r2SCAN run on triclinic Cu8Ga7RuO16 (#1) finished: crystallographic density D_x = 5.99 g/cm3
r2SCAN+rVV10 run on rhombohedral Sc3C2 (#166) finished: crystallographic density D_x = 3.17 g/cm3, formation energy ΔE_cp relative to the most competing phases = 52 meV per atom, cohesion energy = 6.21 eV atom⁻¹, N(E_F) = 0.26 per eV per atom
r2SCAN+rVV10 run on orthorhombic Eu2Te5 (#63) finished: crystallographic density D_x = 7.18 g/cm3, formation energy ΔE_cp relative to the most competing phases = 21 meV per atom, cohesion energy = 3.60 eV atom⁻¹, N(E_F) = 1.03 per eV per atom
r2SCAN run on orthorhombic Ba2Rh2Sn (#71) finished: crystallographic density D_x = 7.38 g/cm3, formation energy ΔE_cp relative to the most competing phases = 52 meV per atom, cohesion energy = 4.09 eV atom⁻¹, N(E_F) = 0.88 per eV per atom